DFT results

La5P4As in Immm, orthorhombic | GGA-PBEsol | enthalpy of formation: -1.55 eV per atom